First-principles data

compound & space group & case & functional & remark & lowest zone-center optical phonon frequency (negative if imaginary) [1/cm] \\
\hline
Mg2PCl & R3m & - & PET-OMat-S+D3(BJ) (machine-learned potential) & - & 64.24 \\
CdZnCl4 & C2/m & - & PET-OMAD-S+D3(BJ) (machine-learned potential) & - & 58.27 \\
YGaP2 & P-4m2 & - & DFT (PBE) & - & 68.15 \\
Pb3VO5 & I4/mcm & - & SevenNet-l3i5 (machine-learned potential) & doubtful: it relaxed to a cell whose proportions differ from the given one's by over 8% & -173.3 \\
VOCl & Pmmn & - & rVV10 & - & 53.46 \\
Co3Fe & Pm-3m & in the unit cell of Pt3Fe & SevenNet-l3i5 (machine-learned potential) & - & -26.70 \\
LaPt2Si & R-3m & - & PET-OMat-S (machine-learned potential) & - & 79.69 \\
Ga3SbN4 & P-43m & - & DFT (PBE) & - & 103.4 \\
HgZnTe2 & P-4m2 & uniaxial [110] strain of -2.25% & PBE+D4 & - & -102.0 \\
anti-CdI2-type Ta2C & - & - & PET-MAD-S 1.6 (machine-learned potential) & - & 109.5 \\
Zn2SeTe & P3m1 & -0.75% (11-20) biaxial strain & DFT (PBE) & - & 43.20 \\
Pt7Au & Fm-3m & - & GFN1-xTB (tight binding) & - & 79.04 \\